Computed values

formula  symmetry  theory  remark  energy of formation [eV per atom]
trigonal NiCu2Zn3  P-3m1, #164  BEEF-vdW  doubtful: it includes the strain energy of another functional's geometry  -0.11
monoclinic Y4N2S2Se  C2/m, #12  mBEEF  doubtful: it includes the strain energy of another functional's geometry  -2.17